Computed values

Q: What does r²SCAN+rVV10 give for tetragonal Zr2Si(101) deposited on loellingite FeAs2(010) (remark: this method failed a lab check: work of separation)?
A: The ideal work of separation is 3.00 J m⁻².

Task: estimate the r²SCAN+rVV10 result for orthorhombic Ba2ZnBi2(010) deposited on cubic MgS(100).
Answer: ideal work of separation 0.45 J m⁻², smallest cross-interface atomic separation 3.08 angstrom and interface dipole potential step ΔV -0.65 eV